Calculated properties

alpha-quartz SiO2 (P3221), Hf on Si's site next to interstitial Na, charge 0, spin 1/2, about C1 symmetry, nucleus: O with 1 Si at 1.60 Å and 1 Hf at 1.95 Å, 1.95 Å from the atom with the most spin; r²SCAN on HSE06 geometries (remark: this charge is never the stable one); e²qQ/h for ¹⁷O: -2.49 MHz; Voronoi spin population of the atom: 0.049 electrons